crystal; case; theory; remark; quadrupole coupling C_Q of ¹⁷O [MHz]
low-density a-InGaZnO4 (ρ = 5.53 g/cm³); "O atom (bonded to 3 In; 3.85 Å from the defect) at interstitial H (charge -1; as H on metal; nearest metals Ga at 1.6 Å, Zn at 1.7 Å, Ga at 3.1 Å, Ga at 3.1 Å and Ga at 3.1 Å)"; LAK on r2SCAN geometries; "such values missed their lab check; a learned potential made the glass; usually not the lowest form at this charge"; 2.31